formula  case  theory  remark  A_iso(⁶⁹Ga) [MHz]  ⁶⁹Ga anisotropic hyperfine parameter b (A∥ = a + 2b) [MHz]
wurtzite gallium(III) nitride  N on the Ga site, charge -2, spin 1, about C1 symmetry, nucleus: Ga with 4 N at 1.84 to 2.01 Å, 2.79 Å from the atom with the most spin  PBEsol on HSE06 geometries  the state is in doubt; the ground state is unsure; the isotropic part lacks core polarization  -7.59  0.77